Computed values

* Ti2O3 (dititanium trioxide) [#71], P(O) center (site 1 of 2), site fraction 1/27: r²SCAN+D3(BJ) energy of substitution 5.89 eV
* tantalum niobium molybdenum sulfide Ta3NbMoS10 [#8], Se(S) center (site 7 of 10), site fraction 1/30: rVV10 energy of substitution 0.65 eV